DFT results

compound & symmetry & system & observed & method & remark & result \\
\hline
AlIn₅As₂Sb₄ & P3m1 & under biaxial strain of -1% in the (0001) plane & - & SCAN+rVV10 & - & strain energy per atom 2.370 meV atom⁻¹; average in-plane stress (σxx + σyy)/2 (tensile > 0) -1.039 GPa \\
InLi₂I₃ & P4̄m2 & pressure: 4 GPa & - & DFT-r2SCAN & - & lowest zone-center optical phonon frequency (negative if imaginary) 22.06 cm⁻¹; mean high-frequency relative permittivity 4.773; zero-frequency electronic refractive index (directional average) 2.185; double refraction (ne − no) -0.134 \\
HfSn2Te6 & P-3m1 & -1% biaxial strain in the (0001) plane & - & rVV10 & - & lowest zone-center optical phonon frequency (negative if imaginary) 13.50 cm⁻¹ \\
CuGeAsSe & R3m & - & - & DFT-r2SCAN & - & lowest zone-center optical phonon frequency (negative if imaginary) 56.57 cm⁻¹ \\
CuTaSi₂ & P4/nmm & - & - & DFT-r2SCAN & - & heat of formation -0.36 eV/atom \\
Cr₃N₂ & R3̄m & - & - & r2SCAN+rVV10 & - & volume per atom 8.7 A^3/atom \\
Pt₃CaSr₂Si₆ & C2/m & - & - & DFT-HSE06 & without LO-TO splitting & ω_max(Γ) 370 cm⁻¹ \\
PbCs₂F₂At₂ & I4/mmm & pressure: 1.5 GPa & - & DFT-HSE06 & - & calculated band-gap energy 3.42 eV \\
Cl₃F & Cmc2₁ & - & - & PBEsol+D3 & - & lowest zone-center optical phonon frequency (negative if imaginary) -29.11 cm⁻¹ \\
Pt₂SrBa₃I₂ & Pm & - & - & DFT-HSE06 & - & electronic DOS in a window of about ±0.4 eV centered on the Fermi energy 0.404 states/eV per atom; alloy formation enthalpy from the P21/m parent compounds Sr₂PtI and Ba₂PtI -7.998 meV atom⁻¹ \\
Co2AuSi2 & P4/mbm & - & - & DFT-PBEsol & - & bulk modulus K 218 GPa \\
MgGeP2 & I-42d & - & MgGeP2 (sphalerite, F-43m): band gap = 2.0 eV & DD-r2SCANH & - & calculated band-gap energy 2.21 eV \\
MgCd2SeSTe & Cm & - & - & DFT-r2SCAN & without LO-TO splitting & ω_max(Γ) 332 cm⁻¹ \\
CdCa₂SeO₆ & R3̄ & - & - & DFT (LDA) & - & volume per atom 11.6 A^3/atom \\
NiGaP & F-43m & - & - & DFT-r2SCAN & - & electronic DOS in a window of about ±0.2 eV centered on the Fermi energy 0.276 states/eV per atom; mean carrier speed at the Fermi energy 6.167 10⁵ m/s; direction-averaged Drude plasma frequency 4.587 eV; orientationally averaged ρλ figure of merit 15.32 10⁻¹⁶ Ω m² \\
Ba4N2HI & R-3m & - & - & DFT-HSE06 & without LO-TO splitting & ω_max(Γ) 714 cm⁻¹ \\
In₂CaO₄ & P2₁/m & - & - & DFT-PBEsol & - & isotropic aggregate VS 2.626 km s⁻¹; Debye temperature ΘD from the average sound velocity 362.9 K \\
ordered Al₀.₈Ga₀.₂N & Immm & - & - & DFT-r2SCAN & - & lowest zone-center optical phonon frequency (negative if imaginary) 172.4 cm⁻¹; mean high-frequency relative permittivity 5.150; zero-frequency electronic refractive index (directional average) 2.269 \\
Mg₂CdS₂O & Cm & - & - & r2SCAN+D3(BJ) & - & effective mass of electrons 0.26 m_e \\
Pt₃SSe₂Te₃ & P3m1 & - & - & HSE06+D3(BJ) & - & C33 78.36 GPa; C44 61.60 GPa; Poisson's ratio (Voigt–Reuss–Hill average) 0.243 \\
GaZnIr₂ & P4/mmm & - & - & r2SCAN+SOC & - & electronic DOS in a window of about ±0.2 eV centered on the Fermi energy 0.232 states/eV per atom; mean carrier speed at the Fermi energy 9.060 10⁵ m/s \\
ScAl3N4 & Amm2 & - & - & DFT-HSE06 & - & calculated band-gap energy 4.36 eV \\
TlBa₂KI₆ & R3 & - & - & PET-MAD-S 1.6 (machine-learned potential) & - & bulk modulus K 12 GPa \\
CuRu & Amm2 & - & - & DFT-PBEsol & - & electronic DOS in a window of about ±0.2 eV centered on the Fermi energy 0.940 states/eV per atom; isotropic shear modulus μ (Hill approximation) 87.66 GPa; Young's modulus (Voigt–Reuss–Hill average) 235.2 GPa; direction-averaged Drude plasma frequency 3.691 eV; orientationally averaged ρλ figure of merit 10.13 10⁻¹⁶ Ω m²; Poisson's ratio (Voigt–Reuss–Hill average) 0.341 \\
RbKTl2Ag4Te4 & C2/m & - & - & DFT-r2SCAN & - & effective mass of electrons 0.10 m_e \\
GeSi3C3Sn & R3m & - & - & PET-OMAD-S (machine-learned potential) & - & isotropic shear modulus μ (Hill approximation) 78.65 GPa; Young's modulus (Voigt–Reuss–Hill average) 198.4 GPa; C11 233.7 GPa; C12 79.50 GPa; C13 81.87 GPa; C33 300.5 GPa \\
SnCdPbS₃ & P3m1 & - & - & DFT-r2SCAN & doubtful: two programs disagree under PBEsol & effective mass of electrons 0.27 m_e \\
Zn₂CuPd & P4/mmm & - & - & RPA@r2SCAN & - & heat of formation -0.37 eV/atom \\
SNF & P4̄2₁c & pressure: 2 GPa & SNF (P-421c) at ambient pressure: a = 9.193, c = 4.299 Å (single crystal, X-ray diffraction); SNF (P-421c) at ambient pressure: density = 2.326 g/cm³ & r2SCAN+D3(BJ) & - & a 8.867 Å; c-axis lattice parameter 4.007 Å; density 2.744 g/cc; ⟨dNN⟩ 1.575 Å; shortest S nearest-neighbour distance 1.545 Å; longest center-to-vertex distance in the S coordination polyhedron 1.650 Å \\
bcc Au & - & - & - & vdW-DF2 & - & electronic DOS in a window of about ±0.4 eV centered on the Fermi energy 0.300 states/eV per atom \\
Pt₂HfS₄Se₂ & P3̄m1 & - & - & rev-vdW-DF2 & - & hole eff. mass (directional harmonic avg.) 0.699 m_e; isotropic shear modulus μ (Hill approximation) 29.62 GPa; Young's modulus (Voigt–Reuss–Hill average) 72.95 GPa; C11 160.5 GPa; C12 43.58 GPa \\
TiGe₂O₆ & P3̄1m & - & - & DFT (LDA) & - & hole eff. mass (directional harmonic avg.) 1.006 m_e \\